Computed values

Formula  Symmetry  Case  experimental value  Method  Remark  Theoretical VBM–CBM gap [eV]
ZrNiGe half-Heusler  -  -  -  HSE06  -  0.83
V2MoCr  F-43m, #216  -1.5% biaxial strain in the (001) plane  -  PBEsol  -  0.00
rutile tin(IV) oxide  -  -3% uniaxial strain along [001], other dimensions held  unstrained SnO2 (rutile, P42/mnm): band gap 3.7 eV (0 K)  PBEsol  -  1.33
Ag2CoSn  P63/mmc, #194  -  -  HSE06  -  0.00
LiZrRuBi  F-43m, #216  -  -  DD-r²SCANH  -  0.98
ZnCdGa4O8  C2/m, #12  +2.4% shear strain between [001] and [010]  -  B3LYP  -  3.03
Cu2SiSe3  Imm2  -  -  HSE06  doubtful  0.52
MgSnO3  C2/m  -  MgSnO3 (phase not stated): optical gap 3.38 eV (film, direct allowed, spray-deposited from 1:1 Mg:Sn solution, annealed at 500 C, Tauc plot)  HSE06  -  3.88
Ga4As3N  P-43m, #215  -  -  r2SCAN  -  0.00
CrIrTe  Cmcm, #63  -  -  PBEsol+DMFT  -  0.00
Ti5Zr  P-62m  -  -  HSE06  -  0.00
Na2RuBr6  Fm-3m, #225  -  -  PBEsol+SOC  -  0.00
BaMg5P4  P-3m1  +1.5% uniaxial strain along [1-100]  -  HSE06  -  1.49
InSe (indium(II) selenide)  C2/m, #12  -1.5% biaxial strain in the (100) plane  unstrained InSe (phase not stated): band gap 1.32 eV (0 K)  DSH  -  2.21
W2CrSi2C5  P3m1  -  -  BLYP  -  0.00
GeHf2SiSb2  P-4m2, #115  -  -  r2SCAN  -  0.00
Mg5ScPd3Zn3  Imm2, #44  -  -  vdW-DF-cx  -  0.00
Be2Cd2ZnHgS6  Cm  +0.75% shear strain between [100] and [010]  -  GW (G0W0@r²SCAN)  -  2.51
Cd2GeSiAsP3  P1, #1  -  -  r2SCAN  -  1.41
In4BAs4Sb  R3m, #160  -  -  HSE06  doubtful  0.31
Ga4AlBN6  R3, #146  at 6 GPa  -  DD-PBE0+SOC  -  4.56
Pb6STe5  P-3m1, #164  -  -  r2SCAN  -  0.95
Pb4ZnS4Se  R3m, #160  -  -  r2SCAN  -  1.05
ZrSn2S3Se3  P3m1, #156  -  -  r²SCAN+D3(BJ)  -  0.78